First-principles data

crystal & space group & system & method & result & lab value \\
\hline
rhombohedral Sr₂MnReO₆ & R-3 & - & r²SCAN+U & mass density 6.66 g/cm^3; Fermi-level density of states 0.263 per eV per atom & - \\
orthorhombic K₂NiO₃ & Imma & - & r²SCAN+U & mass density 3.63 g/cm^3 & - \\
ScNiSi & Imm2 & - & r2SCAN & mass density 4.92 g/cm^3; formation energy ΔEcp relative to the most competing phases 66 meV atom⁻¹; cohesive energy Ec 5.29 eV atom⁻¹; Fermi-level density of states 0.66 per eV per atom & - \\
tetragonal ZnBeTe₂ & P-4m2 & - & r²SCAN+rVV10 & mass density 5.43 g/cm^3; formation energy ΔEcp relative to the most competing phases 18 meV atom⁻¹; cohesive energy Ec 3.12 eV atom⁻¹ & - \\
orthorhombic Rb₂NiP₂ & Imma & - & r2SCAN & mass density 2.27 g/cm^3; formation energy ΔEcp relative to the most competing phases 95 meV atom⁻¹; cohesive energy Ec 3.05 eV atom⁻¹ & - \\
cubic BaPbO₃ & Pm-3m & - & r2SCAN & mass density 8.24 g/cm^3; formation energy ΔEcp relative to the most competing phases 19 meV atom⁻¹; cohesive energy Ec 4.57 eV atom⁻¹; Fermi-level density of states 0.10 per eV per atom & density 8.3 g/cm³ (perovskite) \\
tetragonal ThTc₂Ru₂B₄ & P4₂ & NM calculation & r2SCAN & mass density 9.74 g/cm^3; cohesive energy Ec 6.70 eV atom⁻¹; Fermi-level density of states 0.74 per eV per atom & - \\
triclinic Hg₃Al₂Cl₈ & P-1 & - & r²SCAN+D4 & mass density 4.07 g/cm^3; formation energy ΔEcp relative to the most competing phases 16 meV atom⁻¹ & - \\
KTlCl4 & I41/a & - & r²SCAN+rVV10 & mass density 3.62 g/cm^3; formation energy ΔEcp relative to the most competing phases -13 meV atom⁻¹; cohesive energy Ec 2.84 eV atom⁻¹ & - \\
hexagonal BaPt₂Pb & P6₃/mmc & - & r2SCAN & mass density 11.38 g/cm^3; cohesive energy Ec 4.63 eV atom⁻¹; Fermi-level density of states 0.46 per eV per atom & - \\
hexagonal ThOBr₂ & P6₃/mmc & - & rev-vdW-DF2 & mass density 6.74 g/cm^3; formation energy ΔEcp relative to the most competing phases -25 meV atom⁻¹ & - \\
monoclinic NaLi₄F₅ & C2/m & - & PBE & mass density 2.56 g/cm^3; formation energy ΔEcp relative to the most competing phases 36 meV atom⁻¹; cohesive energy Ec 4.20 eV atom⁻¹ & - \\